First-principles data

compound	space group	system	functional	theoretical band gap [eV]
Ir2Mo	I41/amd	(001) surface plane, 17.3 Å film	HSE06 hybrid DFT	0.0